{"compound": "dehydrated a-SiO2 (strained, exposed Si sites, 1.4 free OH nm⁻²)", "system": "Si atom (bonded to 3 C and N) of intact adsorbed SiMe3(NMe2), θ = 0.69 nm⁻²", "method": "r²SCAN+rVV10", "remark": "one small patch, and a learned potential made the glass; the surface is metastable, as it has a lower form", "Si-C bond length (min) [Å]": 1.85, "longest Si-C bond distance [Å]": 1.87, "Si-N bond distance [Å]": 1.87, "vertical offset Δz from the highest non-H atom of the pre-adsorption surface [Å]": 1.4}